Simulation summary

Task: estimate the HSE06@PBE result for C_N (site 3 of 8) in Ge3N8Si3 (Pm) (substitution level 1/16).
Answer: calculated largest energy gap near the Fermi level 2.307 eV, calculated energy gap between occupied and unoccupied states 2.029 eV, net spin magnetic moment per cell 1 Bohr magnetons and largest local magnetic moment (spin contribution) 0.225 Bohr magnetons

Task: estimate the DFT-HSE06 result for InN4Sc2Y (I-4m2) (biaxially strained by -0.75% in the (001) plane).
Answer: calculated largest energy gap near the Fermi level 1.733 eV and calculated energy gap between occupied and unoccupied states 1.733 eV

Task: estimate the revPBE+D3(BJ) result for neutral In_Ga in Al3Ga2In2P7 (I-4m2) (28 atoms/cell).
Answer: calculated largest energy gap near the Fermi level 1.655 eV and calculated energy gap between occupied and unoccupied states 1.655 eV

Q: What does mBJ give for Sb_Ge (site 1 of 2) in GeN4Si2 (Pm) (substitution level 1/4)?
A: The calculated largest energy gap near the Fermi level is 2.517 eV and the calculated energy gap between occupied and unoccupied states is 0.582 eV.

Q: What does DFT-HSE06 give for neutral Sc_In in InN4Sc3 (I4/mmm) (32 atoms/cell)?
A: The calculated largest energy gap near the Fermi level is 1.528 eV and the calculated energy gap between occupied and unoccupied states is 1.528 eV.

Q: What does HSE06+D3(BJ) give for C substituting for N (site 2 of 6) in InGa5N6 (P3m1) (16.7% C)?
A: The calculated largest energy gap near the Fermi level is 0.465 eV and the calculated energy gap between occupied and unoccupied states is 0.000 eV.

Experiment gives GaP (zinc blende, F-43m) a band gap of 2.26 eV (indirect).
Task: estimate the PBE0 result for gallium(III) phosphide (P3m1).
Answer: calculated largest energy gap near the Fermi level 3.085 eV and calculated energy gap between occupied and unoccupied states 3.085 eV

Task: estimate the DFT-PBE result for Se_P (next to 3 Al and 1 In) in AlAsIn2P2 (P3m1) (substitution level 1/8).
Answer: calculated largest energy gap near the Fermi level 0.254 eV and calculated energy gap between occupied and unoccupied states 0.000 eV